Calculated properties

With r2SCAN meta-GGA, we obtain for an O atom (bonded to 1 In, 1 Ga and 2 Zn; 2.83 Å from the defect) at an O vacancy holding two H (charge +2; as one H on metal and a hydroxyl; the missing O was bonded to 3 In and 1 Zn; nearest metals In at 2.1 Å, In at 2.1 Å, In at 2.6 Å, Zn at 2.7 Å and Ga at 3.2 Å) in amorphous InGaZnO4 generated with a cooling rate of 3 K/ps (remark: not checked against measurements; a learned potential made the glass; without the cell's charged background, about 0.2 eV higher per unit of positive charge; with the core hole its sign may differ) an initial-state chemical shift of the O 1s binding energy from its mean in the defect-free film of 0.83 eV and an initial-state chemical shift of the O 1s XPS binding energy from the same atom's defect-free value of 0.39 eV.